Simulation summary

bare monoclinic ZrO2(001) substrate, ordered monolayer of the alcohol C18H38O (R-OH → RO* + H*, R = octadecyl, H* on a surface anion), 2.48 molecules per nm², 2 per cell
functional: BEEF-vdW on rev-vdW-DF2 geometries
remark: not checked against measurements; the surface may rebuild to a lower form
monolayer formation energy per molecule from the uncoated substrate and the vapor (negative values favorable): -2.59 eV